Simulation summary

## WMoS4, sheet, +1% biaxial strain in its plane
DFT-r2SCAN results
ionization potential: 5.91 eV

## ordered YGa0.5Al0.5N2 (P2/m)
DFT-PBEsol results
remark: without LO-TO splitting
highest zone-center phonon: 609 cm-1

## ordered Ga0.875Al0.125Sb0.25As0.75 (R3)
PET-OMAD-S (machine-learned potential) results
lowest optical phonon at the zone centre (negative if imaginary): 56.92 cm⁻¹

## ordered Ga0.6Al0.4N (I-4m2)
LAK results
electron effective mass: 0.24 m_e